Relaxed structures from a DFT study of Al on Hf's site next to Si on Hf's site in HfO2 (P21/c)

They can include metastable forms, forms that only their symmetry keeps from distorting, and reference structures, such as a clean host or a free molecule. Many lattices were held, and may come from another functional. Learned potentials proposed many of the starting structures, and made any amorphous part.

A supercell with the defect (1 Al, 46 Hf, 96 O and 1 Si atoms, net moment 1 μB), relaxed in HSE06:
144
Lattice="-4.2489 10.3633 -5.2169 4.2489 10.3633 5.2169 11.0918 -5.1816 -5.2374" pbc="T T T"
Al 7.821 5.22 -8.671
O 6.31 6.438 -8.187
O 6.712 3.86 -7.706
O 6.629 9.011 -7.685
O 8.509 0.901 -7.053
O 8.485 6.017 -7.06
O 3.418 6.097 -7.08
O 8.493 11.243 -7.029
Hf 5.121 4.966 -6.794
Hf 5.095 10.14 -6.724
Hf 7.341 7.525 -6.374
Hf 7.331 2.363 -6.306
Hf 2.209 7.532 -6.285
O 8.982 -1.678 -6.007
O 3.918 3.492 -6.02
O 9.016 3.481 -5.977
O 9.026 8.638 -6.04
O -1.207 8.671 -5.998
O 3.891 8.665 -5.993
O 10.859 1.323 -5.362
O 5.758 6.457 -5.419
O 10.868 11.696 -5.366
O 5.752 1.254 -5.336
O 0.621 6.429 -5.344
O 10.851 6.453 -5.345
O 0.603 11.599 -5.327
O 5.748 11.642 -5.344
O 6.216 3.932 -5.1
O 1.108 9.1 -5.099
O 6.211 9.122 -5.104
O 11.213 -1.117 -5.034
O 8.066 1.694 -4.417
O 2.95 6.875 -4.424
O 8.05 6.889 -4.449
O -2.227 11.828 -4.395
O 2.921 12.087 -4.428
O 8.075 12.1 -4.432
Hf 9.794 -2.312 -4.153
Hf 4.66 2.806 -4.151
Hf 9.76 7.991 -4.151
Hf 4.652 13.177 -4.153
Hf 9.817 13.246 -4.153
Hf 9.78 2.804 -4.14
Hf -0.486 8.013 -4.108
Hf 4.654 7.984 -4.149
Hf -0.493 13.13 -4.056
Hf 6.882 0.21 -3.698
Hf 11.971 0.238 -3.714
Hf 1.714 5.362 -3.689
Hf 6.884 5.395 -3.712
Hf 12.006 5.409 -3.706
Hf 1.766 10.574 -3.686
Hf 6.891 10.599 -3.717
Hf 11.974 10.603 -3.689
Hf 6.898 15.776 -3.719
O 8.569 -0.921 -3.371
O 3.443 4.259 -3.377
O 8.579 4.297 -3.398
O 3.473 9.485 -3.41
O 8.584 9.488 -3.421
O 8.569 14.638 -3.393
O 3.443 14.661 -3.421
O -1.695 9.425 -3.336
O 5.302 1.315 -2.726
O 10.425 1.326 -2.727
O 5.278 6.462 -2.74
O 10.435 6.512 -2.739
O 0.203 6.561 -2.724
O 0.189 11.695 -2.707
O 5.311 11.699 -2.745
O 10.418 11.722 -2.731
O 5.324 16.871 -2.74
O 0.582 3.935 -2.647
O 5.783 -1.351 -2.487
O 5.764 3.829 -2.484
O 10.904 3.849 -2.505
O 5.777 9.006 -2.499
O 10.877 9.035 -2.501
O 0.675 9.057 -2.489
O 0.658 14.205 -2.498
O 5.778 14.215 -2.534
O 2.507 16.453 -1.856
O 2.472 0.867 -1.798
O 7.614 0.873 -1.812
O 2.478 6.007 -1.782
O 7.627 6.072 -1.838
O 12.77 6.077 -1.843
O 7.62 11.241 -1.83
O 2.515 11.256 -1.82
Hf 4.23 15.341 -1.561
Hf 4.269 -0.254 -1.515
Hf -0.853 4.926 -1.521
Hf 4.161 4.925 -1.546
Hf 9.338 4.966 -1.541
Hf -0.898 10.133 -1.505
Hf 4.226 10.148 -1.538
Hf 9.33 10.15 -1.537
Hf -0.898 15.344 -1.514
Hf 6.434 2.356 -1.09
Hf 11.588 2.388 -1.082
Hf 6.435 7.539 -1.1
Hf 1.32 7.564 -1.087
Hf 11.574 7.56 -1.102
Hf 1.329 12.74 -1.068
Hf 6.452 12.751 -1.112
Hf 1.364 17.916 -1.094
O 0.149 1.63 -0.849
O 2.811 3.224 -0.753
O 8.123 3.489 -0.796
O 13.308 3.486 -0.812
O 3.054 8.647 -0.8
O 8.14 8.658 -0.795
O 3.015 13.885 -0.798
Si 1.785 1.918 -0.741
O 4.878 6.412 -0.142
O 9.999 6.45 -0.126
O 4.896 11.621 -0.145
O 5.369 14.291 0.039
O 5.191 3.889 0.1
O 10.463 3.938 0.091
O 0.258 9.122 0.124
O 5.359 9.102 0.12
O 10.46 9.1 0.118
O 0.212 14.327 0.115
O 0.191 19.78 0.232
O 12.378 6.84 0.724
O 2.088 6.886 0.791
O 7.181 6.884 0.779
O 2.075 12.083 0.776
O 7.21 12.057 0.767
O 2.076 17.256 0.775
Hf 3.78 7.984 1.082
Hf 8.898 7.98 1.066
Hf 3.779 13.255 1.061
Hf 5.983 5.391 1.502
Hf 6.041 10.568 1.471
O 2.575 4.259 1.827
O 2.611 9.46 1.832
O 7.724 9.481 1.831
O 2.511 14.634 1.831
O 4.331 11.583 2.28
O 4.438 6.498 2.474
O 4.933 9.019 2.748
Hf 3.4 10.172 3.68
